First-principles data

rev-vdW-DF2 gives LiYBr4 (P2/m, #10) (-1% strain applied along the [010] axis) a total energy per atom referenced to zero strain of 0.381 meV/atom and a σ (uniaxial, tension positive) of -0.399 GPa.